| compound | symmetry | method | result |
|---|---|---|---|
| strontium gold germanide (SrAuGe₃) | I4mm, no. 107 | r2SCAN | shortest Au–Ge bond length 2.56 angstrom; shortest Sr–Ge bond length 3.40 angstrom |
| Cm₅Nb₂O₁₂ | C2/m, no. 12 | r2SCAN | shortest Nb–O bond length 1.96 angstrom; minimum Cm–O interatomic distance 2.35 angstrom |
| V₂O₂F₃ | P-1, no. 2 | r2SCAN+U | shortest V–O bond length 1.75 angstrom; shortest V–F bond length 1.92 angstrom |
| In3GaSb4 | P-43m | r2SCAN+rVV10 | shortest Ga–Sb bond length 2.68 angstrom; shortest In–Sb bond length 2.81 angstrom |
| ScZr₂Ti intermetallic | Pmmn, no. 59 | r2SCAN | shortest Zr–Ti bond length 2.86 angstrom; shortest Sc–Zr bond length 3.03 angstrom; NN Zr–Zr separation 3.08 angstrom |
| sodium neptunium titanium oxide (NaNpTiO₆) | P-31c, no. 163 | r2SCAN | shortest Ti–O bond length 1.96 angstrom; shortest Np–O bond length 2.01 angstrom; shortest Na–O bond length 2.46 angstrom |
| Co₄Al₁₁ intermetallic | P-1, no. 2 | r2SCAN | shortest Co–Al bond length 2.29 angstrom |
| YAgAu intermetallic | P4/nmm, no. 129 | r2SCAN | NN Ag–Ag separation 2.97 angstrom; shortest Y–Au bond length 2.97 angstrom |
| BaY2O2 | I4/mmm | r2SCAN+rVV10 | shortest Y–O bond length 2.23 angstrom; NN Ba–Ba separation 3.96 angstrom |
| Mn₄Pd₄Pt₅ intermetallic | I4/m, no. 87 | r2SCAN | shortest Mn–Pt bond length 2.70 angstrom; shortest Mn–Pd bond length 2.71 angstrom |
| copper gold silicide (Cu₂Au₂Si) | Fmm2, no. 42 | r2SCAN | shortest Cu–Si bond length 2.33 angstrom; shortest Au–Si bond length 2.47 angstrom |
| lanthanum gallium selenide (La₃GaSe₆) | Cmc2₁, no. 36 | r2SCAN+rVV10 | shortest Ga–Se bond length 2.40 angstrom; shortest La–Se bond length 2.91 angstrom |
| TaNbAuC | R3m | r2SCAN | shortest Ta–C bond length 2.16 angstrom; shortest Nb–C bond length 2.19 angstrom; shortest Ta–Au bond length 2.87 angstrom |
| rubidium plutonium oxide (Rb₄PuO₄) | C2/m, no. 12 | r2SCAN+rVV10 | shortest Pu–O bond length 1.97 angstrom; shortest Rb–O bond length 2.71 angstrom |
| C₁₅H₁₆N₂O₃ | P-1, no. 2 | r2SCAN+rVV10 | shortest H–N bond length 1.02 angstrom; shortest C–H bond length 1.08 angstrom; shortest C–O bond length 1.26 angstrom; shortest C–N bond length 1.32 angstrom; NN C–C separation 1.39 angstrom |
| lanthanum manganese niobium nitride (La₂MnNbN₅) | Cmc2₁, no. 36 | r2SCAN | shortest Mn–N bond length 1.77 angstrom; shortest Nb–N bond length 1.88 angstrom; shortest La–N bond length 2.52 angstrom |
| magnesium indium vanadium sulfide (MgInVS₄) | Imma, no. 74 | r2SCAN | shortest Mg–S bond length 2.43 angstrom; shortest V–S bond length 2.48 angstrom; shortest In–S bond length 2.58 angstrom |
| strontium bismuth manganese oxide (SrBiMn₂O₆) | I4mm, no. 107 | r2SCAN+U | shortest Mn–O bond length 1.90 angstrom; shortest Bi–O bond length 2.33 angstrom; shortest Sr–O bond length 2.69 angstrom |
| Sr2Ir2O7 | Imma | r2SCAN | shortest Ir–O bond length 1.90 angstrom; shortest Sr–O bond length 2.35 angstrom |
| ScPtBi | F-43m | r2SCAN | shortest Pt–Bi bond length 2.81 angstrom; shortest Sc–Pt bond length 2.81 angstrom |
| HoI₂Cl | C2/m, no. 12 | r2SCAN+rVV10 | shortest Ho–Cl bond length 2.63 angstrom; shortest Ho–I bond length 3.00 angstrom |
| NiPd₄Pt₄ intermetallic | I4/mmm, no. 139 | r2SCAN | NN Pt–Pt separation 2.69 angstrom; shortest Ni–Pt bond length 2.72 angstrom; shortest Ni–Pd bond length 2.73 angstrom |
| yttrium manganese cobalt germanide (Y₂MnCo₃Ge₄) | P-4m2, no. 115 | r2SCAN | shortest Co–Ge bond length 2.31 angstrom; shortest Mn–Ge bond length 2.53 angstrom; shortest Y–Ge bond length 3.06 angstrom |
| scandium manganese germanide (Sc₃Mn₄Ge₄) | Immm, no. 71 | r2SCAN | shortest Mn–Ge bond length 2.48 angstrom; shortest Sc–Ge bond length 2.90 angstrom |
| BaRu2Si2 | I4/mmm | r2SCAN | shortest Ru–Si bond length 2.35 angstrom; shortest Ba–Ru bond length 3.54 angstrom |
| Rb2Cd3Br8 | C2/m | r2SCAN+rVV10 | shortest Cd–Br bond length 2.74 angstrom; shortest Rb–Br bond length 3.33 angstrom |
| AcO₂H | P2₁, no. 4 | r2SCAN | shortest O–H bond length 0.97 angstrom; shortest Ac–O bond length 2.48 angstrom |
| Ba₂RhAgGa intermetallic | P4/nmm, no. 129 | r2SCAN | shortest Rh–Ga bond length 2.53 angstrom; shortest Ba–Ag bond length 3.24 angstrom; shortest Ba–Rh bond length 3.35 angstrom |
| SrCo3As2 | P-1 | r2SCAN | shortest Co–As bond length 2.35 angstrom; NN Co–Co separation 2.37 angstrom; shortest Sr–As bond length 3.10 angstrom |
| Ra₂CmF₈ | C2/m, no. 12 | r2SCAN | minimum Cm–F interatomic distance 2.15 angstrom; NN F–F separation 2.42 angstrom; shortest Ra–F bond length 2.70 angstrom |
| CmZnAsO | P4/nmm, no. 129 | r2SCAN | minimum Cm–O interatomic distance 2.32 angstrom; shortest Zn–As bond length 2.55 angstrom |
| Ta₆MoFe₅ intermetallic | Cmmm, no. 65 | r2SCAN | shortest Ta–Fe bond length 2.64 angstrom; shortest Ta–Mo bond length 2.69 angstrom |